DFT results

Task: estimate the AM05 result for AsIn3P2 (No. 119) (remark: doubtful: the gap is so narrow that the bands may be inverted).
Answer: orientationally averaged effective hole mass (harmonic average) 0.051 m_e